Calculated properties

crystal & space group & case & theory & remark & result \\
\hline
Zn6S5Te & Cm & -1% uniaxial strain along [010] & DD-RSH-CAM & - & theoretical smallest direct gap 2.158 eV \\
LiAgIn2Te4 & I-4 & on the lattice of LiAgGa2Te4 & PBE0 & - & theoretical smallest direct gap 2.523 eV \\
cubic K$_{2}$NaP & No. 216 & - & HSEsol & - & theoretical smallest direct gap 1.517 eV \\
rhombohedral CdMgO$_{3}$Zn & No. 160 & - & evGW0@PBEsol & - & theoretical smallest direct gap 1.870 eV \\
SrInAlTe4 & P4/nbm & - & r2SCANh+SOC & - & theoretical smallest direct gap 1.670 eV \\
tetragonal BGa$_{3}$N$_{2}$P$_{2}$ & No. 115 & on the lattice of Al3BN2P2 & DFT (PBEsol) & - & theoretical smallest direct gap 0.338 eV \\
MgZn5S3Te3 & P3m1 & - & DFT-LDA & doubtful: the gap is so narrow that the bands may be crossed or inverted & theoretical smallest direct gap 0.055 eV \\
monoclinic IrN$_{2}$ (iridium dinitride) & No. 14 & +1.2% uniaxial strain along [010] & DFT (PBEsol) & - & theoretical smallest direct gap 1.029 eV \\
trigonal Cu$_{2}$GeLa$_{6}$Se$_{14}$Si & No. 143 & -1.2% uniaxial strain along [1-100] & HSE06 hybrid DFT & - & theoretical smallest direct gap 2.462 eV; energy relative to the unstrained cell 0.915 meV/atom; uniaxial stress, positive in tension -0.912 GPa \\
K3VO4 & I-42m & +2% biaxial strain in the (001) plane & HSE06 hybrid DFT & - & theoretical smallest direct gap 5.256 eV \\
rhombohedral AlPSi & No. 160 & - & RS-DDH & - & theoretical smallest direct gap 2.518 eV \\
tetragonal FrHgNaS$_{2}$ & No. 119 & - & HSE06 hybrid DFT & - & theoretical smallest direct gap 1.672 eV \\
tetragonal GaAsO$_{4}$ (gallium(III) arsenate) & No. 82 & - & SCAN & - & theoretical smallest direct gap 4.391 eV \\
rhombohedral AsIMgSr & No. 166 & - & HSE06+D3(BJ) & - & theoretical smallest direct gap 2.990 eV; hole mass (harmonic mean over directions) 0.505 m_e \\
tetragonal BeGeTe$_{4}$Zn & No. 82 & - & TASK & - & theoretical smallest direct gap 1.395 eV \\
monoclinic BrClH$_{2}$K$_{4}$ & No. 10 & at 8 GPa & HSE06 hybrid DFT & - & theoretical smallest direct gap 5.510 eV \\